At the GGA-PBEsol level, the (100) Zr$_{2}$AuAl$_{2}$ surface (P4/mbm, No. 127) (slab thickness = 16.4 Å) shows an E$_{surf}$ of 2.0 J/m2.
According to GGA-PBEsol, the (10-10) LuAuIn surface (P-62m, No. 189) (slab thickness = 6.7 Å) has an E$_{surf}$ of 1.4 J/m2.